First-principles data

crystal	functional	remark	0 K thermochemical threshold energy [eV]
gas-phase dissociative ionization e⁻ + MoMeCl2 → MoMeCl⁺ + Cl + 2 e⁻	PBE0-D3(BJ)//ωB97X-D3(BJ)	not checked against measurements	12.08
the gas-phase ion-pair formation e⁻ + GaMe(OMe) → Ga(OMe)⁺ + CH3⁻ + e⁻	CCSD(T)//ωB97X-D3(BJ)	not checked against measurements	9.94
the gas-phase ion-pair formation e⁻ + AlMe2(SiH3) → AlMe2⁺ + SiH3⁻ + e⁻	r2SCAN-D4//ωB97X-D3(BJ)	not checked against measurements	7.79
Zr–Br bond cleavage on electron attachment to gas-phase ZrBr giving Br⁻ and neutral Zr	r2SCAN-D4//ωB97X-D3(BJ)	not checked against measurements; a ground state's spin is unsure; an atom's spin-orbit lowering may be too small	1.14